Computed values

[LDA] HfZr3Co4Pt4In4 in P-43m, cubic, spins up-up-down-down (remark: doubtful): total energy relative to the calculation initialised with parallel magnetic moments = 11.65 meV per Co atom
[HSE06] γ-PdCl2 in P2_1/c, monoclinic: calculated Eg (direct) = 2.465 eV